{"formula": "bare (010)-oriented β-Ga₂O₃ surface", "case": "surface Ga atom (bonded to 5 O, and to F of the adsorbate; 1.6 Å below the adsorbate-free surface's top heavy atom) beside reacted NF3 (split into NO (with O from the slab, with no bond to the surface) and 3 × F (on Ga)), adsorbed at a surface density of 0.73 × 10¹⁴ per cm²", "xc": "r2SCAN ΔSCF on r2SCAN+rVV10 geometries", "remark": "its lab check passed, but had no case like this; the surface is metastable, as it has a lower form; other products may be lower", "Ga 2p3/2 BE shift from the substrate signal [eV]": 0.53, "Ga 2p3/2 core-level shift excluding final-state screening, relative to the same line of the substrate [eV]": 0.37, "Ga 2p3/2 final-state shift vs. the substrate line [eV]": 0.16}
{"formula": "clean GaN(101̄0) surface", "case": "surface Ga atom (bonded to 3 N, and to Cl of the adsorbate; 0.1 Å below the adsorbate-free surface's top heavy atom; Ga-N 1.82 to 1.94 Å, Ga-adsorbate Cl 2.31 Å; one of 2 alike) beside intact adsorbed Si2Cl6, adsorbed at a surface density of 1.01 × 10¹⁴ per cm²", "xc": "HSE06 ΔSCF on r2SCAN+rVV10 geometries", "remark": "its lab check passed, but had no case like this; partly dissociated, with a bond stretched by over 18%; at best metastable, as a reacted form is lower", "Ga 2p3/2 BE shift from the substrate signal [eV]": 0.28}
{"formula": "α-cristobalite SiO2(101) with 4.9 single silanols per nm²", "case": "Ga atom (bonded to 3 Br, and to O of the surface) of intact adsorbed GaBr3, coverage 0.61 per nm²", "xc": "HSE06 ΔSCF on r2SCAN+rVV10 geometries", "remark": "not checked against measurements", "Ga 2p3/2 core-level shift with respect to Ga bound to 3 Br atoms in gaseous GaBr₃ [eV]": -1.37}